DFT results

Formula; Space group; Case; Theory; Remark; Result
ScTiRh; P4/nmm; -; LDA; -; density of states within about 0.2 eV of the Fermi level 0.937 states/eV per atom
Cu3GeN; Pm-3m; -; WC; -; density of states within about 0.2 eV of the Fermi level 0.431 states/eV per atom
Zr3S3Se2Te; P3m1, #156; -; HSE06; -; density of states within about 0.2 eV of the Fermi level 0.154 states/eV per atom
Pt3Ta4; P6/mmm, #191; -; vdW-DF-C09; -; density of states within about 0.2 eV of the Fermi level 0.570 states/eV per atom
Ni2Ti; Fd-3m, #227; -; LDA; -; density of states within about 0.2 eV of the Fermi level 1.330 states/eV per atom
TiMo5Si4; P4/mmm; -; r2SCAN; -; density of states within about 0.2 eV of the Fermi level 0.805 states/eV per atom
TiPtS2Se2; P3m1; -1% uniaxial strain along [1-100]; rVV10; -; "density of states within about 0.2 eV of the Fermi level 0.216 states/eV per atom; energy relative to the unstrained cell 0.716 meV/atom; uniaxial stress, positive in tension -1.070 GPa"
Ba2Pt3Ga; Pmm2; -; optB88-vdW; -; density of states within about 0.2 eV of the Fermi level 0.523 states/eV per atom
IrCrS; Cmcm, #63; -; HSE06+D3(BJ); -; density of states within about 0.2 eV of the Fermi level 0.340 states/eV per atom
V3S2; I4/mmm; on the lattice of Ta3S2; optB88-vdW; -; density of states within about 0.2 eV of the Fermi level 0.988 states/eV per atom
InCu2Co; P4/mmm, #123; on the lattice of PdCu2In; PBEsol; -; "density of states within about 0.2 eV of the Fermi level 0.759 states/eV per atom; mean Fermi velocity 2.632 10⁵ m/s; spin polarisation near the Fermi level -44.25 %; largest spin moment on one atom 0.614 μB; Drude plasma energy (mean over directions) 3.957 eV; Drude plasma energy (in the basal plane) 4.485 eV"
Sc2CH2; P-3m1; -; r2SCAN+rVV10; -; density of states within about 0.2 eV of the Fermi level 0.115 states/eV per atom
VB3; R-3m, #166; on the lattice of WB3; r2SCAN; -; density of states within about 0.2 eV of the Fermi level 0.436 states/eV per atom
La2CaGeO; P4/mmm, #123; on the lattice of CaLa2SnO; r2SCAN+rVV10; -; density of states within about 0.2 eV of the Fermi level 0.850 states/eV per atom
Cu4Mo; R-3m, #166; -; WC; -; density of states within about 0.2 eV of the Fermi level 0.499 states/eV per atom
CoZn3N; P4/mmm, #123; +2% uniaxial strain along [001]; LDA; -; "density of states within about 0.2 eV of the Fermi level 0.443 states/eV per atom; spin polarisation near the Fermi level -9.10 %; largest spin moment on one atom 0.531 μB"
Zr4CN3; P2/m; -; PBEsol; -; "density of states within about 0.2 eV of the Fermi level 0.289 states/eV per atom; shear modulus (Hill average) 156.2 GPa; Young's modulus (Hill average) 388.9 GPa; Poisson's ratio (Hill average) 0.245; longitudinal speed of sound in a polycrystal 7.996 km/s; transverse speed of sound in a polycrystal 4.647 km/s"
B2 RuV; -; +3% biaxial strain in the (110) plane, other dimensions held; rev-vdW-DF2; -; "density of states within about 0.2 eV of the Fermi level 1.897 states/eV per atom; mean Fermi velocity 2.637 10⁵ m/s; energy relative to the unstrained cell 39.72 meV/atom; mean in-plane stress, positive in tension 14.96 GPa"
CuLa2Ge; Fm-3m, #225; -; HISS+SOC; -; "density of states within about 0.2 eV of the Fermi level 0.665 states/eV per atom; mean Fermi velocity 3.131 10⁵ m/s"
MoV2Si; Ama2, #40; -; r2SCAN; doubtful: the average over energy may be far from the value at the Fermi level itself, and can even change the other way; density of states within about 0.2 eV of the Fermi level 0.698 states/eV per atom
AlCuTa2; I4/mmm, #139; -; LDA (VWN); -; "density of states within about 0.2 eV of the Fermi level 0.469 states/eV per atom; mean Fermi velocity 5.186 10⁵ m/s"
Ag2CuSr3As3; R32, #155; -; PBEsol+D3(BJ); -; density of states within about 0.2 eV of the Fermi level 0.191 states/eV per atom
Au2LuSi2; I4/mmm, #139; -; PBEsol+SOC; -; density of states within about 0.2 eV of the Fermi level 0.227 states/eV per atom
Ir2Ag5; C2/m; -; r2SCAN; -; density of states within about 0.2 eV of the Fermi level 0.719 states/eV per atom